| Crystal | Space group | Method | Result |
|---|---|---|---|
| EuMn2O3 | P-3m1, #164 | r2SCAN+U | magnitude of the Mn quadrupole coupling constant 12.7 MHz; maximum manganese nuclear quadrupole resonance (NQR) frequency 3.80 MHz |
| Ba2Pd2Sr | P4/mbm, #127 | r²SCAN | magnitude of the Sr quadrupole coupling constant 23.7 MHz; maximum strontium nuclear quadrupole resonance (NQR) frequency 3.96 MHz; zz component of the Pd electric-field-gradient tensor in its principal axis system -7.06 ×10²¹ V/m²; EFG asymmetry parameter η at the Pd site 0.05; magnitude of the Pd quadrupole coupling constant 113 MHz; maximum palladium nuclear quadrupole resonance (NQR) frequency 33.8 MHz |